crystal	case	functional	remark	result
polar orthorhombic (Pca21) HfO2 with Y on 6.25% of the cation sites and compensating vacancies on 1.56% of the O sites	(001) film at +1% biaxial strain, one quasi-random Hf30Y2O63 cell, single domain, axis 1 the long one and 3 along the polarization as counted from fluorite	LDA	not checked against measurements	piezoelectric modulus d33,f of a laterally clamped film along the surface normal -4.42 pm/V
Lu-doped wurtzite AlN with Lu on 8.33% of cation sites	(0001) film at +2% biaxial strain, one quasi-random Al44Lu4N48 cell, single domain	r²SCAN	the same calculation in r2SCAN+rVV10 missed its lab check	piezoelectric modulus d33,f of a laterally clamped film along the surface normal 7.44 pm/V
wurtzite ZnO with Be on 25% of the cation sites	(0001) film at 0% biaxial strain, one quasi-random Zn36Be12O48 cell, single domain	LDA	the same calculation in r2SCAN+rVV10 missed its lab check	piezoelectric modulus d33,f of a laterally clamped film along the surface normal 4.31 pm/V
polar orthorhombic (Pca21) Hf0.5Zr0.5O2 with Ge on 6.25% of the cation sites	(111) film at +2% biaxial strain, one quasi-random Hf15Zr15Ge2O64 cell, single domain, axis 1 the long one and 3 along the polarization as counted from fluorite	LDA	not checked against measurements; functionals disagree widely	piezoelectric modulus d33,f of a laterally clamped film along the surface normal 0.35 pm/V
Pca2₁ Hf0.5Zr0.5O2 with 3.12% Ca on cation sites, compensated by vacancies on 1.56% of O sites	(111) film at -1% biaxial strain, one quasi-random Zr16Hf15CaO63 cell, single domain, axis 1 the long one and 3 along the polarization as counted from fluorite	r2SCAN+rVV10	not checked against measurements	piezoelectric modulus d33,f of a laterally clamped film along the surface normal -2.87 pm/V
Pca2₁ Hf0.5Zr0.5O2 with 18.8% Sc on cation sites, compensated by vacancies on 4.69% of O sites	stress-free, one quasi-random Hf13Zr13Sc6O61 cell, single domain, axis 1 the long one and 3 along the polarization as counted from fluorite	r2SCAN+rVV10	not checked against measurements; the polar phase is strongly distorted; a more distorted form of the stress-free polar phase is lower; functionals disagree widely	effective piezoelectric coefficient d33,f of a clamped film along c 0.38 pm/V
Pca2₁ Hf0.5Zr0.5O2 with 6.25% Al on cation sites, compensated by vacancies on 1.56% of O sites	(001) film at -2% biaxial strain, one quasi-random Hf15Zr15Al2O63 cell, single domain, axis 1 the long one and 3 along the polarization as counted from fluorite	GGA-PBEsol	not checked against measurements	piezoelectric modulus d33,f of a laterally clamped film along the surface normal -1.15 pm/V
polar orthorhombic (Pca21) Hf0.5Zr0.5O2 with Sc on 12.5% of the cation sites and compensating vacancies on 3.12% of the O sites	(111) film at 0% biaxial strain, one quasi-random Hf14Zr14Sc4O62 cell, single domain, axis 1 the long one and 3 along the polarization as counted from fluorite	r²SCAN	not checked against measurements; functionals disagree widely	piezoelectric modulus d33,f of a laterally clamped film along the surface normal 0.76 pm/V
polar orthorhombic (Pca21) Hf0.5Zr0.5O2	(001) film at +2% biaxial strain, one quasi-random Hf16Zr16O64 cell, single domain, axis 1 the long one and 3 along the polarization as counted from fluorite	GGA-PBEsol	not checked against measurements	piezoelectric modulus d33,f of a laterally clamped film along the surface normal -6.06 pm/V
polar orthorhombic (Pca21) HfO2 with Sc on 12.5% of the cation sites and compensating vacancies on 3.12% of the O sites	(001) film at -2% biaxial strain, one quasi-random Hf28Sc4O62 cell, single domain, axis 1 the long one and 3 along the polarization as counted from fluorite	GGA-PBEsol	not checked against measurements	piezoelectric modulus d33,f of a laterally clamped film along the surface normal -1.23 pm/V
Y-doped wurtzite Al0.75Sc0.25N with Y on 16.7% of cation sites	(0001) film at 0% biaxial strain, one quasi-random Al28Sc12Y8N48 cell, single domain	r²SCAN	the same calculation in r2SCAN+rVV10 missed its lab check	piezoelectric modulus d33,f of a laterally clamped film along the surface normal 12.55 pm/V
In-doped wurtzite GaN with In on 16.7% of cation sites	(0001) film at 0% biaxial strain, one quasi-random Ga40In8N48 cell, single domain	r2SCAN+rVV10	this method missed its lab check	piezoelectric modulus d33,f of a laterally clamped film along the surface normal 2.47 pm/V
Zn and Hf co-doped wurtzite AlN (16.7% and 16.7% of cation sites, respectively)	(0001) film at 0% biaxial strain, one quasi-random Al32Zn8Hf8N48 cell, single domain	r²SCAN	the same calculation in r2SCAN+rVV10 missed its lab check	piezoelectric modulus d33,f of a laterally clamped film along the surface normal 7.65 pm/V
polar orthorhombic (Pca21) Hf0.5Zr0.5O2 with La on 12.5% of the cation sites and compensating vacancies on 3.12% of the O sites	(111) film at 0% biaxial strain, one quasi-random Hf14Zr14La4O62 cell, single domain, axis 1 the long one and 3 along the polarization as counted from fluorite	LDA	not checked against measurements; the polar phase is strongly distorted; functionals disagree widely	piezoelectric modulus d33,f of a laterally clamped film along the surface normal -1.42 pm/V
o-HfO2 (Pca2₁, polar) with 3.12% of O sites vacant and uncompensated	(001) film at +2% biaxial strain, Hf32O62 cell, single domain, axis 1 the long one and 3 along the polarization as counted from fluorite	r2SCAN+rVV10	not checked against measurements	piezoelectric modulus d33,f of a laterally clamped film along the surface normal -6.61 pm/V
Be-doped wurtzite ZnO with Be on 8.33% of cation sites	(0001) film at +2% biaxial strain, one quasi-random Zn44Be4O48 cell, single domain	r2SCAN+rVV10	this method missed its lab check	piezoelectric modulus d33,f of a laterally clamped film along the surface normal 8.23 pm/V
Pca2₁ Hf0.5Zr0.5O2 with 6.25% Ga on cation sites, compensated by vacancies on 1.56% of O sites	(111) film at +2% biaxial strain, one quasi-random Hf15Zr15Ga2O63 cell, single domain, axis 1 the long one and 3 along the polarization as counted from fluorite	LDA	not checked against measurements; functionals disagree widely	piezoelectric modulus d33,f of a laterally clamped film along the surface normal 0.11 pm/V
polar orthorhombic (Pca21) ZrO2 with In on 6.25% of the cation sites and compensating vacancies on 1.56% of the O sites	(001) film at +2% biaxial strain, one quasi-random Zr30In2O63 cell, single domain, axis 1 the long one and 3 along the polarization as counted from fluorite	r2SCAN+rVV10	not checked against measurements	piezoelectric modulus d33,f of a laterally clamped film along the surface normal -5.68 pm/V
Sc-doped wurtzite AlN with Sc on 25% of cation sites	(0001) film at +3% biaxial strain, one quasi-random Al36Sc12N48 cell, single domain	LDA	not checked against measurements	piezoelectric modulus d33,f of a laterally clamped film along the surface normal 24.90 pm/V
Pca2₁ Hf0.5Zr0.5O2 with 6.25% Sc on cation sites, compensated by vacancies on 1.56% of O sites	(001) film at -1% biaxial strain, one quasi-random Hf15Zr15Sc2O63 cell, single domain, axis 1 the long one and 3 along the polarization as counted from fluorite	r2SCAN+rVV10	not checked against measurements	piezoelectric modulus d33,f of a laterally clamped film along the surface normal -2.49 pm/V
polar orthorhombic (Pca21) HfO2 with Si on 6.25% of the cation sites, with the dopants filling adjacent cation planes in turn, normal to the polar phase's b axis	stress-free, Hf30Si2O64 cell, single domain, axis 1 the long one and 3 along the polarization as counted from fluorite	GGA-PBEsol	not checked against measurements; linear only in small strains	effective piezoelectric coefficient d33,f of a clamped film along c -4.78 pm/V
wurtzite AlN with Mg on 16.7% of the cation sites and Si on 16.7% of the cation sites	(0001) film at -1% biaxial strain, one quasi-random Al32Mg8Si8N48 cell, single domain	r2SCAN+rVV10	this method missed its lab check	piezoelectric modulus d33,f of a laterally clamped film along the surface normal 3.37 pm/V
polar orthorhombic (Pca21) HfO2	(001) film at -2% biaxial strain, single domain, axis 1 the long one and 3 along the polarization as counted from fluorite	GGA-PBEsol	not checked against measurements	piezoelectric modulus d33,f of a laterally clamped film along the surface normal -1.77 pm/V
wurtzite AlN with La on 8.33% of the cation sites	(0001) film at +3% biaxial strain, one quasi-random Al44La4N48 cell, single domain	GGA-PBEsol	the same calculation in r2SCAN+rVV10 missed its lab check	piezoelectric modulus d33,f of a laterally clamped film along the surface normal 9.72 pm/V
polar orthorhombic (Pca21) HfO2 with Al on 6.25% of the cation sites and Ta on 6.25% of the cation sites	(001) film at 0% biaxial strain, one quasi-random Hf28Al2Ta2O64 cell, single domain, axis 1 the long one and 3 along the polarization as counted from fluorite	GGA-PBEsol	not checked against measurements	piezoelectric modulus d33,f of a laterally clamped film along the surface normal -3.80 pm/V
polar orthorhombic (Pca21) ZrO2 with Lu on 12.5% of the cation sites and compensating vacancies on 3.12% of the O sites	stress-free, one quasi-random Zr28Lu4O62 cell, single domain, axis 1 the long one and 3 along the polarization as counted from fluorite	r2SCAN+rVV10	not checked against measurements; functionals disagree widely	effective piezoelectric coefficient d33,f of a clamped film along c -1.10 pm/V
polar orthorhombic (Pca21) HfO2 with Al on 6.25% of the cation sites and compensating vacancies on 1.56% of the O sites	(111) film at +1% biaxial strain, one quasi-random Hf30Al2O63 cell, single domain, axis 1 the long one and 3 along the polarization as counted from fluorite	LDA	not checked against measurements	piezoelectric modulus d33,f of a laterally clamped film along the surface normal -1.18 pm/V
polar orthorhombic (Pca21) Hf0.5Zr0.5O2 with La on 6.25% of the cation sites and compensating vacancies on 1.56% of the O sites	(001) film at 0% biaxial strain, one quasi-random Hf15Zr15La2O63 cell, single domain, axis 1 the long one and 3 along the polarization as counted from fluorite	r²SCAN	not checked against measurements	piezoelectric modulus d33,f of a laterally clamped film along the surface normal -3.91 pm/V
V,N-codoped polar orthorhombic Hf0.5Zr0.5O2 (Pca2₁) with V on 12.5% of cation sites and N on 6.25% of anion sites	stress-free, one quasi-random Hf14Zr14V4O60N4 cell, single domain, axis 1 the long one and 3 along the polarization as counted from fluorite	LDA	not checked against measurements	effective piezoelectric coefficient d33,f of a clamped film along c -5.94 pm/V
Zn and Si co-doped wurtzite GaN (8.33% and 8.33% of cation sites, respectively)	(0001) film at -2% biaxial strain, one quasi-random Ga40Zn4Si4N48 cell, single domain	r2SCAN+rVV10	this method missed its lab check	piezoelectric modulus d33,f of a laterally clamped film along the surface normal 1.19 pm/V
Ce-doped polar orthorhombic ZrO2 (Pca2₁) with Ce on 6.25% of cation sites	(001) film at +1% biaxial strain, one quasi-random Zr30Ce2O64 cell, single domain, axis 1 the long one and 3 along the polarization as counted from fluorite	LDA	not checked against measurements	piezoelectric modulus d33,f of a laterally clamped film along the surface normal -6.21 pm/V
Pca2₁ HfO2 with 3.12% Ba on cation sites, compensated by vacancies on 1.56% of O sites	(111) film at 0% biaxial strain, one quasi-random Hf31BaO63 cell, single domain, axis 1 the long one and 3 along the polarization as counted from fluorite	GGA-PBEsol	not checked against measurements	piezoelectric modulus d33,f of a laterally clamped film along the surface normal -2.29 pm/V